Calculated properties

β-cerium disulfide
functional: r2SCAN
net spin moment: 0.33 Bohr magnetons per atom

Ba2CdIrO6 (Fm-3m)
functional: r2SCAN
net spin moment: 0.00 Bohr magnetons per atom